DFT results

tetragonal Zn$_{2}$V$_{2}$SiO$_{7}$ (P$\bar{4}$2$_{1}$m); PBE+U; net magnetic moment: 0.00 μB per atom
cubic MnAu (Pm$\bar{3}$m), +1% [001] uniaxial strain, lateral dimensions fixed; DFT-PBE; net magnetic moment: 0.00 μB per atom